DFT results

clean Si(100)-p(2×2) surface with asymmetric dimers, F atom (in FS; bonded to S) of reacted SF4 (split into FS (on Si) and 3 × F (on Si)), surface concentration Γ = 0.85 nm⁻² by PBEsol ΔSCF on r²SCAN+rVV10 geometries (remark: its lab check passed, but had no case like this; other products may be lower; less sure, as electrons probably drifted into a level that the hole pulls down) => F 1s core-electron binding energy (CEBE) from the adsorbate-free substrate's vacuum level on a scale anchored to one measured line 689.88 eV
HfO2(-111) (monoclinic, hydroxylated, 2.3 terminal OH nm⁻² + 2.3 bridging OH nm⁻²), F atom (in F5W; bonded to W; F-W 1.84 Å) of the adsorbed product of the step O-H* + WF6 → O-WF5* + HF, surface concentration Γ = 0.76 nm⁻² by HSE06 ΔSCF on r²SCAN+rVV10 geometries (remark: its lab check passed, but had no case like this; the product may have lower forms) => F 1s core-electron binding energy (CEBE) from the adsorbate-free substrate's vacuum level on a scale anchored to one measured line 690.23 eV
β-Si3N4(0001) with 6.0 F and 6.0 NH per nm², surface F atom (bonded to Al of the adsorbate; accepting an H bond from N; 0.8 Å above the adsorbate-free surface's top heavy atom) beside reacted AlMe3 (split into C2H6AlF (with F from the slab, with no bond to the surface) and CH3 (on Si)), surface concentration Γ = 0.67 nm⁻² by HSE06 ΔSCF on r²SCAN+rVV10 geometries (remark: its lab check passed, but had no case like this; other products may be lower) => F 1s core-electron binding energy (CEBE) from the adsorbate-free substrate's vacuum level on a scale anchored to one measured line 690.62 eV
amorphous Al2O3 with 7.2 F per nm², surface F atom (bonded to Al; 0.3 Å above the adsorbate-free surface's top heavy atom) beside intact adsorbed EtSH, coverage 0.90 per nm² by r²SCAN ΔSCF on r²SCAN+rVV10 geometries (remark: its lab check passed, but had no case like this; one small patch, and a learned potential made the glass; the surface is metastable, as it has a lower form; a bond of the surface opens) => F 1s core-electron binding energy (CEBE) from the adsorbate-free substrate's vacuum level on a scale anchored to one measured line 691.32 eV
bare Cu(111), F atom (bonded to 3 Cu of the surface; one of 2 alike) of reacted F2 (split into 2 × F (on Cu)), coverage 1.14 per nm² by r²SCAN ΔSCF on r²SCAN+rVV10 geometries (remark: its lab check passed, but had no case like this; other products may be lower) => F 1s BE (vs. E_F, one-point calibration to experiment) 683.02 eV
amorphous SiO2 with 4.1 Si-CH3 groups/nm², F atom (in a molecule with no bond to the surface; bonded to C; one of 3 alike) of intact adsorbed CF3COOH, surface concentration Γ = 0.69 nm⁻² by r²SCAN ΔSCF on r²SCAN+rVV10 geometries (remark: its lab check passed, but had no case like this; one small patch, and a learned potential made the glass) => F 1s core-electron binding energy (CEBE) from the adsorbate-free substrate's vacuum level on a scale anchored to one measured line 693.42 eV
Ru(0001) with a quarter monolayer of atomic oxygen adsorbed at hcp hollows in a (2×2) arrangement, F atom (bonded to Ru of the surface; one of 3 alike) of reacted ClF3 (split into Cl (on Ru) and 3 × F (on Ru)), surface concentration Γ = 0.99 nm⁻² by r²SCAN ΔSCF on r²SCAN+rVV10 geometries (remark: its lab check passed, but had no case like this; other products may be lower) => F 1s BE (vs. E_F, one-point calibration to experiment) 681.97 eV
a-Al2O3/a-InGaZnO4 stack, added F atom (bonded to 1 Al at 1.73 Å and 1 In at 2.30 Å with an angle of 117°; 2.3 Å into the amorphous Al2O3 from the interface) at an O vacancy with added F (charge +1; 2.3 Å into the amorphous Al2O3 from the interface) in a stack by PBEsol ΔSCF on HSE06 geometries (remark: atoms' shifts narrowly missed their lab check; one small model of the interface) => F 1s core level to amorphous InGaZnO4 VBM energy separation (calibrated to one measured peak) 684.27 eV
bare Mo(110) surface, F atom (bonded to 3 Mo of the surface) of reacted HF (split into F (on Mo) and H (on Mo)), surface concentration Γ = 0.89 nm⁻² by RPBE ΔSCF on r²SCAN+rVV10 geometries (remark: its lab check passed, but had no case like this; other products may be lower) => F 1s BE (vs. E_F, one-point calibration to experiment) 684.58 eV
clean (100) surface of TiN, F atom (in C5H2F5O2; bonded to C; one of 4 alike) of reacted hexafluoroacetylacetone (enol) (split into C5H2F5O2 (on Ti) and F (on Ti)), surface concentration Γ = 0.86 nm⁻² by RPBE ΔSCF on r²SCAN+rVV10 geometries (remark: its lab check passed, but had no case like this; other products may be lower) => F 1s BE (vs. E_F, one-point calibration to experiment) 688.80 eV
bare Pnma-NiSi(010) (shortest cell edge along b), F atom (bonded to Si of the surface) of reacted CH2F2 (split into CH2F (on Si) and F (on Si)), surface concentration Γ = 0.89 nm⁻² by r²SCAN ΔSCF on r²SCAN+rVV10 geometries (remark: its lab check passed, but had no case like this; the thin slab distorts; the surface is metastable, as it has a lower form; other products may be lower) => F 1s BE (vs. E_F, one-point calibration to experiment) 685.11 eV
bare Rh(111) surface, F atom (bonded to C; one of 3 alike) of intact adsorbed CF3, surface concentration Γ = 1.01 nm⁻² by PBEsol ΔSCF on r²SCAN+rVV10 geometries (remark: its lab check passed, but had no case like this) => F 1s BE (vs. E_F, one-point calibration to experiment) 685.68 eV